First-principles data

| Formula | Space group | System | Theory | Result |
|---|---|---|---|---|
| Hf4N2AsTe | P-6m2 | in the unit cell of Hf4C2AsTe | GGA-PBEsol | basal-plane resistivity due to electron-phonon scattering at 300 K 42.89 μΩ·cm; phonon resistivity ρph parallel to c at T = 300 K 29.35 μΩ·cm; λ 0.522; electronic mean free path at T = 300 K 4.971 nm |
| BaZn2O3 | Immm | - | GGA-PBEsol | θD^el 403.7 K; direction-averaged hole mass mh (harmonic mean) 0.903 m0 |
| MnCoP4 | P2/m | in the unit cell of MnRuP4 | PBEsol+DMFT | largest lasting magnetic moment of any d shell in the paramagnetic regime 0.814 μ_B; max. d-shell μ_inst 1.982 μ_B; QP mass enhancement 1.831 |
| SnB2ZrS3O3 | P1 | - | r2SCAN+rVV10 | formation energy -1.78 eV atom⁻¹ |